Simulation summary

La6GdSe8 in Fm-3m, biaxial ε_∥ = -2.4%, (001) plane
functional: GGA-PBEsol
net magnetic moment: 0.45 μB per atom